DFT results

hexagonal SnGe(10-10) slab (space group P63mc, no. 186), 3.7 Å slab, dangling bonds saturated with H
functional: LDA
VBM depth below vacuum: 4.94 eV

tetragonal SrCaTi2O6(100) slab (space group I-42m, no. 121), 5.4 Å thick film
functional: PBEsol
VBM depth below vacuum: 5.67 eV

GaAs(110) slab, 12.2 Å thick film
functional: r²SCAN
VBM depth below vacuum: 5.20 eV
lab value: ionisation energy 5.47 eV ((110) face, 300 K, photoelectric threshold)

rock-salt SnTe (space group Fm-3m), (001) surface, 6.3 Å film
functional: PBE
VBM depth below vacuum: 3.79 eV

InGaS2, ultrathin sheet
functional: r²SCAN
remark: doubtful
VBM depth below vacuum: 6.77 eV

orthorhombic Cd3SSe2(100) slab (space group Imm2, no. 44), 8.6 Å thick film
functional: HSE06@PBE
VBM depth below vacuum: 6.39 eV

monoclinic W2S3Se (space group Cm, no. 8), ultrathin sheet, 3 monolayers
functional: PBE+D3(BJ)
remark: doubtful
VBM depth below vacuum: 5.49 eV

rock-salt RbCl (space group Fm-3m), (001) surface, 19.6 Å film
functional: LAK
VBM depth below vacuum: 6.45 eV

rhombohedral PbZnSe2 (space group R3m, no. 160), ultrathin sheet, 2 monolayers
functional: MS2
VBM depth below vacuum: 5.81 eV

6H-ZnS(10-10) slab (space group P63mc, no. 186), 10.9 Å thick film
functional: PBEsol
VBM depth below vacuum: 5.14 eV
lab value: ZnS (phase not stated): ionisation energy 7.5 eV

trigonal KTlCl2(10-10) slab (space group P-3m1, no. 164), 7.5 Å thick film
functional: PBEsol
VBM depth below vacuum: 6.11 eV

orthorhombic Mg4ZnO5(001) slab (space group Immm, no. 71), 22.1 Å thick film
functional: LDA
VBM depth below vacuum: 4.89 eV

CaHgF4 (space group Cmmm), (010) surface, 11.1 Å film
functional: PBE+D3
VBM depth below vacuum: 7.10 eV

BN, ultrathin sheet, biaxially strained in-plane by +1.6%
functional: optB88-vdW
VBM depth below vacuum: 6.12 eV

trigonal YLuO3(11-20) slab (space group P3m1, no. 156), 5.5 Å thick film
functional: HSE06@PBE
VBM depth below vacuum: 5.24 eV

orthorhombic HfO2(010) slab (space group P21212, no. 18), 5.1 Å thick film
functional: HSE06@PBE
VBM depth below vacuum: 5.15 eV

trigonal CdZnO2(11-20) slab (space group P3m1, no. 156), 3.4 Å thick film
functional: PBE
VBM depth below vacuum: 5.87 eV

M-type LuTaO4 (space group C2/c), (010) surface, 16.3 Å film
functional: PBE
VBM depth below vacuum: 7.19 eV

InGa2Al2As5 (space group I-4m2), (100) surface, 6.1 Å film
functional: PBEsol
VBM depth below vacuum: 4.99 eV

tetragonal ThSbTe(100) slab (space group P4/nmm, no. 129), 8.8 Å thick film
functional: r2SCAN+SOC
VBM depth below vacuum: 4.39 eV

YSc2InN4 (space group I4/mmm), (100) surface, 7.0 Å film
functional: LDA
VBM depth below vacuum: 4.11 eV

trigonal MgIn2HfO6(11-20) slab (space group P-3m1, no. 164), 5.2 Å thick film
functional: r²SCAN
VBM depth below vacuum: 5.74 eV

trigonal WSeTe (space group P-3m1, no. 164), ultrathin sheet, 2 monolayers
functional: LDA
VBM depth below vacuum: 4.28 eV

Bi5SbSe9, ultrathin sheet
functional: HSE06+D3(BJ)
VBM depth below vacuum: 6.14 eV

tetragonal Rb4HCl3(110) slab (space group P4/mmm, no. 123), 9.7 Å thick film
functional: PBEsol
VBM depth below vacuum: 3.86 eV

CuBiOTe (space group P4/nmm), (100) surface, 8.0 Å film
functional: PBEsol
VBM depth below vacuum: 3.80 eV

LiCaP (space group P-62m), (10-10) surface, 12.0 Å film
functional: PBEsol
VBM depth below vacuum: 2.90 eV

hexagonal In2SeS (space group P63mc, no. 186), ultrathin sheet, 3 monolayers
functional: PBE+D3(BJ)
remark: doubtful
VBM depth below vacuum: 5.99 eV

monoclinic ScCu2InO4(010) slab (space group C2/m, no. 12), 6.4 Å thick film
functional: LDA
VBM depth below vacuum: 4.91 eV

rhombohedral Mg2AsI(11-20) slab (space group R3m, no. 160), 8.9 Å thick film
functional: HSE06@PBE
VBM depth below vacuum: 5.55 eV

Ga2TeSe, ultrathin sheet
functional: WC
remark: doubtful
VBM depth below vacuum: 5.50 eV

ZrSe2, ultrathin sheet
functional: HSE06
VBM depth below vacuum: 6.01 eV